Simulation summary

Within r²SCAN+SOC, AgCuZnGeTe₄ in I4̄ ((001) in-plane biaxial strain of +0.75%) is found to have a density of states within about 0.2 eV of the Fermi level of 0.067 states/eV per atom.

Within DFT (LDA), MnCo₇ in Fm3̄m is found to have a magnetic moment of 0.18 μB/atom.

TaRuPtNi in Pmmm was studied in DFT (LDA), where its formation energy equals -0.49 eV/atom.

LiLa₂CuO₂Se₂ in P4̄m2 was studied in hybrid DFT (HSE06), where its calculated band gap equals 3.07 eV.

Mg₂La₂Li₂Si₃Ge in C2 was studied in PET-MAD-S 1.6 (machine-learned potential), where its bulk modulus equals 60 GPa.

Within DFT-PBEsol, HfPd₆Zn in P4/mmm is found to have a bulk modulus of 190 GPa.

3R-YCuO₂ ((0001) in-plane biaxial strain of +1.6%) was studied in DFT-PBEsol (remark: doubtful), where its mean lattice thermal conductivity at 300 K equals 16.44 W/(m K), its lattice thermal conductivity along the c axis at 300 K equals 19.45 W/(m K) and its mean lattice thermal conductivity at 300 K with a single isotope of each element equals 16.67 W/(m K).

CsRbSbF₅ in Amm2 was studied in TPSSh (remark: doubtful: it includes the strain energy of another functional's geometry), where its energy of mixing from Rb2SbF5 and Cs2SbF5 in the Cmcm structure equals 2.322 meV/atom.